Computed values

1. AlN, N–Sc complex (N_{i}–Sc_{Al}), charge 0, spin 1/2, about Cs symmetry, nucleus: Al with 4 N at 1.81 to 1.87 Å, 1.81 Å from the atom with the most spin, mean of 2 alike: r²SCAN on HSE06 geometries e²qQ/h of ²⁷Al 4.86 MHz, ∫(ρ↑ − ρ↓) dV over the atom's Voronoi cell 0.024 electrons
2. Re in P63/mmc, in tension along [10-10], other stresses relaxed: DFT (r2SCAN) (remark: in r2SCAN the structure is unstable, or nearly so, even before it's strained) true axial stress σt under 1% tensile strain 4.65 GPa, true axial stress σt under 2.5% tensile strain 11.0 GPa, true axial stress σt under 5% tensile strain 19.9 GPa, true axial stress σt under 7.5% tensile strain 26.3 GPa, true axial stress σt under 10% tensile strain 31.8 GPa, true axial stress σt under 12.5% tensile strain 36.8 GPa
3. clean InN (11-20), reaction H2O(g) → OH* + H* (dissociative adsorption; OH goes to the In atom and H to the N atom) at two bonded surface atoms (bare In and bare N), cell cross-section 1.40 nm² parallel to the surface: RPBE//r²SCAN+rVV10 (remark: r2SCAN+rVV10 missed its lab check on barriers; a higher saddle may lie on the way) ΔE‡ (from the adsorbed state) 0.83 eV, ΔE‡ measured from the infinitely separated reactants 0.02 eV, Ea,rev 1.08 eV
4. amorphous mixed oxide of indium, gallium and zinc in the atomic proportions 3:1:1, In atom (bonded to 5 O at 2.07 to 2.23 Å), quenched structure 6, no defects: r²SCAN with semicore states (remark: such values missed their lab check, which had only other elements; a learned potential made the glass) ¹¹⁵In nuclear quadrupole coupling constant (C_Q) -178 MHz
5. zinc-blende CdTe in F-43m, As on Te's site: hybrid DFT (HSE06) (remark: spin-orbit coupling matters here, and is left out; not converged with the cell's size; not checked against measurements) (0/1−) thermodynamic transition level above the valence band edge 0.26 eV, (0/1−) thermodynamic transition level below the conduction band edge 1.32 eV; vs experimental value: CdTe (F-43m): defect level above the valence band = 0.1 eV (for As, acceptor, Te site), defect level above the valence band = 92 meV, or 0.092 eV (for As, shallow acceptor, Te site)
6. aqueous conversion of [Hf(C6H5O3)(OH)3(H2O)] (distorted octahedral, singlet, ligand bound by 1 carbonyl O and 1 phenolic O) to [Hf(C6H5O3)(OH)3] (trigonal bipyramidal, singlet, ligand bound by 1 carbonyl O and 1 phenolic O), balanced by liquid water; ligand, in any protonation state: maltolate: r²SCAN-D4/SMD//B3LYP-D4 with no outer waters (remark: not checked against measurements) standard ΔG at 25 °C 16.5 kJ mol⁻¹
7. 1.6 O per nm² adsorbed on fully Cl-capped Ge(111) (one Cl on every topmost Ge), simulation cell with a 1.25 nm² cross-section parallel to the surface: RPBE//r²SCAN+rVV10 (remark: a rebuilt layer, which a real surface needn't reach; r2SCAN+rVV10 missed its lab check on level shifts) vacuum-level shift ΔE_vac from the unmodified surface, with the slab-interior potential as reference 0.09 eV
8. adsorbate-free Si(100) with buckled Si-Si dimers in a p(2×2) arrangement, surface Si atom (bonded to 3 Si, and to Cl of the adsorbate; 0.3 Å below the adsorbate-free surface's top heavy atom; one of 2 alike) beside reacted WCl5 (split into Cl3W (on Si) and 2 × Cl (on Si)), adsorption density 0.85 nm⁻²: r²SCAN ΔSCF on r²SCAN+rVV10 geometries (remark: its lab check passed, but had no case like this; other products may be lower) Si 2p3/2 binding energy (referenced to the vacuum level of the adsorbate-free surface, calibrated to one measured line) 105.14 eV, Si 2p3/2 relative binding energy (substrate line set to zero) 0.89 eV, initial-state contribution to the substrate-referenced silicon 2p3/2 binding-energy shift 0.69 eV, Si 2p3/2 core-level shift from the substrate line (final-state part only) 0.20 eV
9. amorphous mixed oxide of indium, gallium and zinc in the atomic proportions 5:1:6, O atom (neighbours Zn at 1.85 Å (which has 3 O), Ga at 1.85 Å (4 O), Zn at 2.00 Å (4 O), Zn at 2.40 Å (4 O); 3.93 Å from the defect) at an O vacancy (charge +2; the missing O was bonded to 1 In and 3 Zn; nearest metals Zn at 2.2 Å, In at 2.3 Å, Zn at 2.3 Å, Zn at 2.9 Å and Zn at 3.7 Å): LAK on r²SCAN geometries (remark: such values missed their lab check; a learned potential made the glass; includes a lasting rearrangement of the glass) electric quadrupole coupling constant C_Q of the O-17 nucleus -3.11 MHz, quadrupolar asymmetry parameter ηQ 0.45
10. amorphous Al2SiO5, reaction Al-O + HCl → Al-Cl + H-O of one molecule with one Al-O bond, at one 1.81 Å bond picked as typical, with the attacked Al bonded to 4 O, and the leaving O to 1 Si and 2 Al at angles of 112° and 122° to the bond: r²SCAN on r²SCAN+rVV10 geometries (remark: barely checked against measurements; a learned potential made the glass; other bonds change too; probably about 0.2 eV too low, to judge by coupled cluster on molecules; the search is unsure in glasses with a metal; includes the molecule's move from another atom, where it may react more easily) reaction barrier measured from the molecule's most stable state beside the bond 2.13 eV
11. anatase TiO2 in I4_1/amd, substitutional Bi on the Ti site (BiTi), charge 0, spin 1/2, about D2d symmetry, nucleus: Bi with 6 O at 2.11 to 2.18 Å, part of the defect and with the most spin: PBEsol on HSE06 geometries (remark: this charge is never the stable one) ∫(ρ↑ − ρ↓) dV over the atom's Voronoi cell 0.183 electrons
12. an extra Pt atom in amorphous Ir45Ta55, relaxed from the largest voids, mean over sites: RPBE on r²SCAN geometries (remark: not checked against measurements; a learned potential made the glass) solution energy referenced to bulk Pt -0.72 eV, E_sol at the TS of the minimum-barrier hop (vs. bulk Pt) 0.60 eV